hexagonal TiZnAl [P$\bar{6}$m2]
functional: HSEsol
theoretical band gap: 0.00 eV

1T-PtS2 [P-3m1], +1.5% biaxial strain in the (10-10) plane
functional: HSE06+D3
theoretical band gap: 1.41 eV
experimental value: unstrained PtS2 (P-3m1): band gap = 0.95 eV (layer-type structure)

YScAlN3 [P3m1], +2% uniaxial strain along [0001]
functional: HSE06
theoretical band gap: 1.31 eV

tetragonal Ti$_{2}$Rh [I4/mmm], uniaxial [001] strain of -2%
functional: PBEsol
theoretical band gap: 0.00 eV
experimental value: unstrained Ti2Rh (phase not stated): band gap = 0 eV (a metal, no gap)

tetragonal BeCN$_{2}$ [I$\bar{4}$m2]
functional: LDA
theoretical band gap: 3.47 eV

Mg3CdHg2Se2Te4 [P1]
functional: LDA
theoretical band gap: 0.68 eV

SnHfSi2O8 [C2/m], on the lattice of SnGeSi2O8
functional: HSE06
theoretical band gap: 5.50 eV

ReK₂RbO₄ [I4̄]
functional: evGW@r2SCAN
theoretical band gap: 5.63 eV